Simulation summary

Mg2Ge(111) grown on BaO(100) by r2SCAN+rVV10 -> work of separation per unit area 0.99 J/m^2, d_min (film–substrate) 1.99 Å, interface dipole (ID) 2.30 eV
Ru2Si(010) grown on Ba4As2O(001) by r2SCAN+rVV10 -> d_min (film–substrate) 2.49 Å, interface dipole (ID) 2.98 eV
MnAs(10-11) grown on TaIrTe4(001) by r2SCAN+rVV10 -> work of separation per unit area 0.99 J/m^2, d_min (film–substrate) 2.79 Å, contact potential difference V_CPD -1.02 eV
NbPt2–3C-SiC(001) interface by r2SCAN with HSE06 band edges (remark: this method failed its lab check) -> Schottky barrier Φ_n 0.63 eV, Schottky barrier Φ_p 1.59 eV
HfRh3–Ge(110) interface by r2SCAN with HSE06 band edges (remark: this method failed its lab check) -> Schottky barrier Φ_n 0.58 eV, Schottky barrier Φ_p 0.07 eV
P-3m1 Co2AlSi2(01-11) on Pnma YScO3(001) by r2SCAN+rVV10 (remark: this method failed a lab check: work of separation) -> work of separation per unit area 1.77 J/m^2
W–CdZnTe2(001) interface by r2SCAN -> energy per unit interface area 1.92 J/m^2
1L-GeSe in contact with Rh(100) by r2SCAN+rVV10 with HSE06 band edges (remark: the sheet didn't stay whole; this method failed a lab check: a barrier's change between two contacts, against spectra) -> Schottky barrier Φ_n 0.628 eV, Schottky barrier Φ_p 1.242 eV
Na–β-Ga2O3(100) interface by r2SCAN with HSE06 band edges (remark: this method failed its lab check) -> Schottky barrier Φ_n 0.12 eV, Schottky barrier Φ_p 4.07 eV
Hg0.3125Zn0.25Mg0.4375Se/Al0.8125Ga0.1875As0.25Sb0.75 on InP(110) by HSE06 with spin–orbit coupling -> valence band offset of Hg0.3125Zn0.25Mg0.4375Se with respect to Al0.8125Ga0.1875As0.25Sb0.75 -1.498 eV, computed bandgap of Hg0.3125Zn0.25Mg0.4375Se 1.700 eV, computed bandgap of Al0.8125Ga0.1875As0.25Sb0.75 1.046 eV
Ta2C(0001) grown on Ni3Sn4(100) by r2SCAN+rVV10 -> d_min (film–substrate) 2.41 Å
MgIr2–ZnO(000-1) interface by r2SCAN with HSE06 band edges (remark: this method failed its lab check) -> Schottky barrier Φ_n -0.14 eV, Schottky barrier Φ_p 2.64 eV
TiTe on ZnO(10-10) by r2SCAN -> energy per unit interface area -3.40 J/m^2
Ti–Si(110) interface by r2SCAN with HSE06 band edges -> Schottky barrier Φ_n 0.20 eV, Schottky barrier Φ_p 0.91 eV [lab value: Ti on Si: Schottky barrier for electrons = 0.5 eV (n-type), Schottky barrier for holes = 0.61 eV (p-type Si)]
Te substituting for P at the Au(001)/InP(001) interface, 1.43×10¹⁴ atoms/cm² by HSE06 (remark: a lone dopant may differ; an idealized interface; the same calculation in r2SCAN failed its lab check on Si and Ge) -> energy at the P site in bulk InP relative to the main interface site 0.89 eV, E(P site, 4th atomic layer of InP) − E(main interface site) 0.32 eV, E_rel (P site, InP atomic layer 2, main interface site = 0) 0.00 eV
MgGeP2(100) on a CaCN2(01-12) substrate by r2SCAN+rVV10 with HSE06 band edges -> valence band offset of MgGeP2 with respect to CaCN2 1.64 eV, conduction band offset of MgGeP2 with respect to CaCN2 -1.13 eV